DFT results

formula, case, method, remark, result
SiO2 on the polar faces of 4H-SiC (model 4), "regular C-C bond with added 2 H (charge 0; 0.6 Å into the 4H-SiC from the interface at the Si face (0001) of 4H-SiC; nearest its centre are C at 0.4 Å, H at 1.1 Å and C at 1.3 Å) in a stack", PBEsol on HSE06 geometries, "atoms' shifts narrowly missed their lab check; one small model of the interface; the named bond stays whole, and another breaks", initial-state O 1s binding-energy shift caused by the defect (one atom 3.5 Å from the defect's centre) 0.00 eV; initial-state Si 2p binding-energy shift caused by the defect (one atom 3.5 Å from the defect's centre) -0.27 eV; initial-state Si 2p binding-energy shift caused by the defect (one atom 3.6 Å from the defect's centre) -0.11 eV; initial-state O 1s binding-energy shift caused by the defect (mean over 2 atoms 3.7 Å from the defect's centre) 0.01 eV; initial-state Si 2p binding-energy shift caused by the defect (one atom 3.8 Å from the defect's centre) -0.26 eV; initial-state O 1s binding-energy shift caused by the defect (one atom 4.0 Å from the defect's centre) 0.03 eV
bilayer of a-HfO2 on top of a-InGaZn4O7, "O vacancy with added F (charge +1; 1.8 Å into the amorphous HfO2 from the interface; nearest its centre are F at 0.0 Å, Hf at 2.2 Å and Hf at 2.2 Å) in a stack", PBEsol on HSE06 geometries, atoms' shifts narrowly missed their lab check; one small model of the interface, initial-state O 1s binding-energy shift caused by the defect (one atom 3.2 Å from the defect's centre) 0.14 eV; initial-state O 1s binding-energy shift caused by the defect (one atom 3.3 Å from the defect's centre) 0.15 eV; initial-state O 1s binding-energy shift caused by the defect (one atom 3.4 Å from the defect's centre) 0.22 eV; initial-state Hf 4f binding-energy shift caused by the defect (one atom 3.6 Å from the defect's centre) -0.01 eV